DFT results

## orthorhombic calcium platinum phosphide Ca2Pt8P [Amm2], (140) slab
r2SCAN meta-GGA results
electron work function: 4.6 eV

## MnPd3Te8 [C2/m]
r²SCAN+rVV10 results
atomic volume: 25 Å³/atom

## monoclinic bismuth indium sulfide BiInS [C2/m], neutral sulfur monovacancy (V_S), S-rich conditions
r²SCAN+rVV10 results
formation enthalpy: 2.6 eV

## double perovskite IrCuSr2O6
r²SCAN+U results
total magnetic moment per atom: 0.0 μ_B/atom

## rhombohedral scandium indium selenide ScInSe2 [R-3m]
r²SCAN+rVV10 results
formation energy from the elements: -1.4 eV/atom

## Li2Ag5Cd [Pbam], (031) surface
r2SCAN meta-GGA results
specific surface energy: 0.9 J/m^2

## rhombohedral Hf4BN2 [R-3m]
r2SCAN meta-GGA results
weighted surface energy of the Wulff shape: 2.21 J/m^2
fraction of the Wulff shape covered by the predominant {hkl} family: 36 %
equilibrium morphology flatness: 1
elongation of the equilibrium crystal habit: 1
equilibrium crystal shape (ECS) sphericity Ψ: 0.92
E_form (5 nm NP): -1.118 eV/atom

## Mg3SeS2 [Cc]
r²SCAN+rVV10 results
D_calc: 2.53 g/cm3
energy relative to competing phases: 50 meV per atom
cohesive energy per atom: 3.96 eV/atom